Simulation summary

[DFT (r2SCAN)] amorphous multicomponent oxide with In, Ga and Zn cations in a mole ratio of 1:3:2, O atom (bonded to 1 Ga and 3 Zn; 3.48 Å from the defect) at an O vacancy holding one H (charge +1; as H on metal; the missing O was bonded to 2 Ga and 1 Zn; nearest metals Ga at 1.8 Å, Zn at 2.0 Å, Ga at 2.8 Å, Zn at 3.3 Å and Ga at 3.5 Å) (remark: not checked against measurements; a learned potential made the glass; includes a lasting rearrangement of the glass; without the cell's charged background, about 0.2 eV higher per unit of positive charge; with the core hole its sign may differ): initial-state O 1s binding-energy shift (relative to its element's mean in the defect-free film) = -0.18 eV, initial-state O 1s binding-energy shift (relative to the same atom without the defect) = 0.18 eV
[RPBE on rescaled r²SCAN geometries] Mo2N in I41/amd, free-standing 1.12 nm thick (101) film, 18 atomic layers, both faces Mo-terminated and cut 0.94 Å above the next Mo/N layer, 300 K, current along [1-1-1] (remark: not checked against measurements): ballistic conductance per width = 5.56 G₀/nm, ballistic conductance per cross-sectional area = 0.380 ×10¹⁵ S/m², ratio to the bulk's ballistic conductance per area = 0.425, ratio to the bulk's conductivity (at the same constant relaxation time) = 0.193
[r²SCAN+rVV10] acetic acid adsorbed on bare monoclinic ZrO2(001), non-dissociative adsorption, θ = 0.93 nm⁻² (remark: the surface is metastable, as it has a lower form; a bond of the surface opens): deformation energy of the surface = 1.43 eV, deformation energy of the adsorbate = 2.69 eV, interaction energy of the deformed adsorbate and surface = -6.87 eV, nonlocal dispersion term of the adsorption energy = -0.37 eV
[DFT (r2SCAN)] α-Al2O3, Hf_Al-O_i complex, charge -1, C1 symmetry, local vibrational mode: the 2nd highest of 3, mostly of atoms other than the defect's O (remark: its lab check passed, but had no case like this): isotope shift of the harmonic wavenumber (¹⁸O in place of ¹⁶O at the defect's O) = -2.0 cm-1
[DD-r²SCAN] α-quartz O2Si, F_O-Mg_Si complex, total magnetization (μB): 1 for q = 0, 0 for q = -1: transition level above valence band (0/-1) = 3.72 eV, transition level below conduction band (0/-1) = 6.86 eV
[r²SCAN with HSE06 band edges] rhombohedral AlLaO3 in R-3c, C_i defect (remark: r2SCAN misplaces the host's 4f levels; a lower state may be missing; the host's gap may be too narrow): transition level above valence band (0/-1) = 3.66 eV, transition level below conduction band (0/-1) = 1.66 eV, transition level above valence band (-1/-2) = 4.08 eV, transition level below conduction band (-1/-2) = 1.24 eV
[BEEF-vdW on rev-vdW-DF2 geometries] clean AlN(10-10) surface, ordered monolayer of the thiol C7H8S (R-SH → RS* + H*, R = benzyl, H* on a surface anion), surface density 4.32 molecules per nm², 2 in each cell (remark: this kind of calculation missed its lab check; such changes were mostly too negative): change in work function on coating (the step in the vacuum level, with no band bending) = -0.20 eV
[r²SCAN+rVV10] amorphous Si3N4 at surface coverages of 4.3 nm⁻² for NH2 and 4.3 nm⁻² for NH, band of the antisymmetric Si-C stretch of CH3 bonded to Si (mixed with the rock of CH3 bonded to Si; the lower in wavenumber of 2 such; 2 modes per cell) at the reacting site after the step N-H* + SiMe3(NMe2) → N-SiMe3* + HNMe2, A_cell = 1.2 nm² (remark: one small patch, and a learned potential made the glass; the product may have lower forms): mean length of the stretching bonds = 1.874 Å, Cartesian force constant between the bond's two atoms (along the bond) = 14.3 eV/Å², share of the named motion in the band = 49 %
[r²SCAN+rVV10] bare HfO2(-111) in the monoclinic phase, reaction SiH4 → SiH3* + H* (dissociative adsorption), lateral cell size 1.31 nm² (remark: not checked against measurements): adsorption energy before reaction (negative if bound) = -0.81 eV, reaction energy (from the separated reactants to the product) = -0.82 eV, reaction energy (from the separated reactants to the product, at the best site found) = -0.93 eV
[optB86b-vdW on r²SCAN geometries] HfN in Fm-3m, Sb on Hf's site, rich limits set by the pure elements or spontaneous vacancies, ignoring other compounds (remark: not checked against measurements): solution energy (Hf-rich, Sb from bulk Sb) = 6.87 eV, solution energy (N-rich, Sb from bulk Sb) = 5.22 eV
[r²SCAN+rVV10 on r²SCAN geometries] Ge atom dissolved interstitially in amorphous La2O3, in charge state +2, EF = (E_VBM + E_CBM)/2, averaged over the most favourable site per cell (remark: not checked against measurements; a learned potential made the glass; the glass settled further in some cells): solution energy (against bulk Ge) = -0.92 eV, solution energy (against a free Ge atom) = -4.98 eV
[r²SCAN ΔSCF on HSE06 geometries] Si2N2O/Si(001), Si atom (bonded to 1 O at 1.66 Å and 3 Si at 2.41 to 2.47 Å; 1.4 Å from the defect's centre; 0.6 Å into the Si from the interface) at an O vacancy (charge 0; 0.1 Å into the Si from the interface) in a stack (remark: atoms' shifts narrowly missed their lab check; one small model of the interface; the frozen core made Si's shifts 12% too large in test molecules): core-level Si 2p binding-energy shift (relative to the same atom without the defect) = -0.57 eV
[HSE06 + transition-state theory with a kT/h prefactor] C3≡Si• dangling bond near the Al2O3/4H-SiC(0001) interface, 0.9 Å into the 4H-SiC from interface 1, the Si face, (0001), of 4H-SiC against Al2O3, total charge 0, reaction: Si-H + H′2 → Si-H′ + HH′ (remark: one path at one site in one model; this method missed its lab check): log10 of the zero-point-corrected forward rate per second (at 125 °C) = -9.5, log10 of the zero-point-corrected forward rate per second (at 400 °C) = -0.1, log10 of the zero-point-corrected reverse rate per second (at 125 °C) = -9.4, log10 of the zero-point-corrected reverse rate per second (at 400 °C) = -0.1
[detailed balance with unit sticking on r²SCAN+rVV10//rev-vdW-DF2] Al(N(CH3)2)2F adsorbed on Al-terminated Ni2Al3(10-11) (remark: the same calculation in rev-vdW-DF2 missed its lab check on binding energies): log10 of the desorption rate constant in s⁻¹ (200 °C) = -17.2, log10 of the desorption rate constant in s⁻¹ (300 °C) = -10.7, log10 of the desorption rate constant in s⁻¹ (400 °C) = -6.2
[DFT (r2SCAN)] AsB(110) surface in F-43m, B atom 1.84 Å beneath the outermost atom of a relaxed 1×1 slab, B–As-terminated on both sides, thickness 18.6 Å, interlayer spacing 1.69 Å at the cleavage plane: outward displacement from the bulk site = 0.02 Å, lateral displacement from the bulk site = 0.00 Å, Bader charge = 0.21 e, shortest B-As distance = 2.059 Å
[HISS] O interstitial near the HfO2/GaN(0001) interface, 5.4 Å into the GaN from interface 2, the N face, (000-1), of GaN against HfO2, bonded to 4 Ga at charge +2, bonded to 2 Ga + 1 N at charge 0, Fermi level at the VBM of GaN, against O2 molecules (remark: one site in one model; includes a wider rearrangement of the stack; the defect moves or rebonds away from this site; not checked against measurements): formation energy (charge +2) = -2.04 eV, formation energy (charge +1) = -0.15 eV
[PBEsol ΔSCF on HSE06 geometries] Al2O3 on InGaZn4O7 (both amorphous), O atom (bonded to 1 Ga at 1.86 Å and 3 Zn at 2.00 to 2.11 Å; 3.3 Å from the defect's centre; 4.2 Å into the amorphous InGaZn4O7 from the interface) at an O vacancy (charge +2; 1.0 Å into the amorphous InGaZn4O7 from the interface) in a stack (remark: atoms' shifts narrowly missed their lab check; one small model of the interface; includes a wider rearrangement of the stack): core-level O 1s binding-energy shift (relative to the mean line inside the amorphous InGaZn4O7 without the defect) = 0.52 eV, initial-state part of the O 1s shift (relative to the mean line inside the amorphous InGaZn4O7 without the defect) = 0.32 eV, final-state (screening) part of the O 1s shift (relative to the mean line inside the amorphous InGaZn4O7 without the defect) = 0.20 eV
[TASK on r²SCAN geometries] GaSb (F-43m) with Te on 3.12% of the Sb sites (5.5×10²⁰ cm⁻³), periodic array of neutral dopants, at the undoped r2SCAN+rVV10 lattice, no spin-orbit coupling (remark: not checked against measurements; the sampled k-points may miss some valleys): Fermi level above the conduction band edge (undoped host with as many electrons in jellium) = 0.540 eV
[r²SCAN + T-matrix and Boltzmann transport] cubic diamond (C), Bi_C defect, charge 0, 1 unpaired e⁻, defect conc. 1E20/cm³ (remark: this method missed its lab check; leaves out scattering by the defect's spin or reorientation): reduction of the lattice thermal conductivity at 300 K = 85 %, added thermal resistivity at 300 K = 2.4 m K/kW
[DFT (r2SCAN)] a-InZnO (In:Zn = 1:3), In atom (bonded to 6 O; 3.65 Å from the defect) at interstitial H (charge -1; as H on metal; nearest metals Zn at 1.6 Å, Zn at 2.4 Å, Zn at 2.4 Å, Zn at 2.7 Å and Zn at 3.2 Å) (remark: such values missed their lab check, which had only other elements; a learned potential made the glass; usually not the lowest form at this charge; includes a lasting rearrangement of the glass): quadrupole coupling C_Q of ¹¹⁵In = 186 MHz, field-gradient asymmetry η = 0.62
[RPBE] HBr on an otherwise clean Nb(110) surface, coverage 0.81 per nm², reacted: split into Br (on Nb) and H (on Nb), 1 Br-H bond opened (remark: the same calculation in r2SCAN+rVV10 missed its lab check; other products may be lower): reactive adsorption energy from the gas (negative if exothermic) = -3.08 eV
[LAK on r²SCAN geometries] amorphous multicomponent oxide with In, Ga and Zn cations in a mole ratio of 1:4:1, O atom (bonded to 1 In, 1 Ga and 1 Zn at 1.80 to 2.39 Å), defect-free quenched configuration #8 (remark: such values missed their lab check; a learned potential made the glass; the sign means little, as η is near 1): quadrupole coupling C_Q of ¹⁷O = 4.79 MHz
[r²SCAN with semicore states] amorphous In-Ga-Zn oxide (In:Ga:Zn = 10:1:1), In atom (bonded to 5 O at 2.03 to 2.30 Å), defect-free, quenched sample 7 (remark: such values missed their lab check, which had only other elements; a learned potential made the glass): quadrupole coupling C_Q of ¹¹⁵In = 327 MHz
[HSE06 on r²SCAN geometries] amorphous In-Ga-Zn oxide (In:Ga:Zn = 3:2:1), H atom (neighbours Zn at 1.64 Å (which has 3 O), Ga at 1.72 Å (4 O); nearest O at 2.50 and 2.55 Å) at an O vacancy holding one H (charge +1; as H on metal; the missing O was bonded to 1 In, 1 Ga and 1 Zn; nearest metals Ga at 1.8 Å, Zn at 1.9 Å, In at 2.3 Å, Ga at 3.2 Å and Ga at 3.5 Å) (remark: such values missed their lab check, which had only other elements; a learned potential made the glass): quadrupole coupling C_Q of ²H = 0.087 MHz, field-gradient asymmetry η = 0.12
[r²SCAN+rVV10] a single Mo adatom on Ir(111) with a quarter monolayer of C (remark: the added element's arrangement is assumed): distance to the nearest C atom (at its lowest site) = 1.95 Å, height above the clean surface's outermost atom (at its lowest site) = 1.09 Å, Bader charge (at its lowest site) = 1.16 e, magnitude of its Hirshfeld spin moment (at its lowest site) = 1.19 μB
[DD-PBE0 on HSE06 geometries] wurtzite GaN in P63mc, Hg on Ga's site, charge 0, spin 1/2, about Cs symmetry, nucleus: Ga with 4 N at 1.94 to 1.95 Å, 1.95 Å from the atom with the most spin (remark: the isotropic part lacks core polarization): isotropic ⁶⁹Ga hyperfine coupling a = -74.6 MHz, axial ⁶⁹Ga hyperfine coupling b (A∥ = a + 2b) = 2.04 MHz
[r²SCAN+rVV10//rev-vdW-DF2] the reaction HI* → H* + I* on Ru(0001) precovered with 1.9 (MeCp) per nm², 1.59 nm² cell (remark: not checked against measurements): reaction energy (each species adsorbed separately) = -2.66 eV
[binary-encounter-Bethe (BEB) theory on G0W0 levels//ωB97X-D3(BJ)] gaseous In(tBu)3, name: tris(tert-butyl)indium (remark: not checked against measurements): total electron-impact ionization cross section at 50 eV = 39.5 Å², total electron-impact ionization cross section at 70 eV = 41.4 Å², total electron-impact ionization cross section at 100 eV = 40.0 Å², total electron-impact ionization cross section at 200 eV = 31.5 Å², total electron-impact ionization cross section at 500 eV = 18.4 Å², total electron-impact ionization cross section at 1000 eV = 11.2 Å²
[r²SCAN+rVV10] Sb_3 supported on non-terminated Si(100) with a p(2×2) buckled-dimer structure, lowest-energy structure lying parallel to the surface: shortest Sb-Sb distance within the cluster = 2.83 Å, shortest distance to a surface Si atom = 2.57 Å, net Hirshfeld spin moment on the cluster = 0.8 μB, adhesion energy against the free cluster frozen in this shape (positive if bound) = 6.29 eV
[r²SCAN with semicore states] amorphous multicomponent oxide with In, Ga and Zn cations in a mole ratio of 3:1:1, Ga atom (bonded to 5 O at 1.85 to 2.23 Å), defect-free quenched configuration #7 (remark: such values missed their lab check; a learned potential made the glass): quadrupole coupling C_Q of ⁷¹Ga = 14.9 MHz
[r²SCAN+rVV10 on rescaled rev-vdW-DF2 geometries] inward migration of Cl at the TaSi2(10-12) surface with Si termination, 1.0 Cl/nm², most stable site at depth ≤ 2.15 Å → most stable site at 2.15–4.3 Å depth (remark: not checked against measurements; a host atom moved far off its site; metastable, as a structure with a displaced host atom lies over 1 eV lower; the saddle leads to a state with a displaced host atom; not the effective barrier, as the route passes a lower minimum that would trap the atom): energy of the saddle point relative to the starting site (without zero-point energy) = 1.57 eV
[r²SCAN+rVV10] (Mg, Zr) co-doped layered hexagonal GaN with 8.33% Mg and 8.33% Zr on the cation sites, layers held flat, pinned to the wurtzite polymorph's (0001) surface mesh, biaxial in-plane strain of 0%, cation disorder from a single Ga40Mg4Zr4N48 SQS: effective coordination number of N = 3.2, mean bond length of N = 1.880 Å